Simulation summary

| Formula | System | Method | Remark | q_Bader(Hf) with the core hole (hole charge included) [e] |
|---|---|---|---|---|
| pristine monoclinic HfO₂(001) | surface Hf atom (bonded to 6 O, and to Co of the adsorbate; 1.1 Å below the adsorbate-free surface's top heavy atom) beside intact adsorbed CoCp(CO)2, coverage 0.95 per nm² | r2SCAN on r2SCAN+rVV10 geometries | the surface is metastable, as it has a lower form; a bond of the surface opens; less sure, as electrons probably drifted into a level that the hole pulls down | 2.52 |